crystal & space group & case & functional & remark & result & measured \\
\hline
ferroelectric LiTaO$_3$ & R3c & - & DFT-PBEsol & - & ε$_∞$ (isotropic average) 5.101; orientationally averaged refractive index in the long-wavelength limit 2.258; birefringence (n$_e$ − n$_o$) 0.024 & electronic permittivity = 4.53 (single crystal, along c, 300 K, infrared reflectivity fit), refractive index = 2.18 (single crystal, at 633 nm, listed as n0), size of the birefringence = 0.006 (single crystal, at 589 nm) \\
sodium palladium carbide (Na$_2$PdC$_2$) & P-3m1 & -2% biaxial strain in the (0001) plane & DFT-PBEsol & doubtful & ε$_∞$ (isotropic average) 7.956; orientationally averaged refractive index in the long-wavelength limit 2.821 & - \\
beta-NaS & - & -3% biaxial strain in the (11-20) plane & DFT-PBEsol & doubtful & ε$_∞$ (isotropic average) 4.479; orientationally averaged refractive index in the long-wavelength limit 2.116 & - \\
potassium chloride (KCl) & - & - & PBE+D3(BJ) & - & ε$_∞$ (isotropic average) 2.345; orientationally averaged refractive index in the long-wavelength limit 1.532; birefringence (n$_e$ − n$_o$) 0.000 & electronic permittivity = 2.17 (rocksalt, long-wavelength electronic), refractive index = 1.4904 (sylvite, at 589.33 nm, in air) \\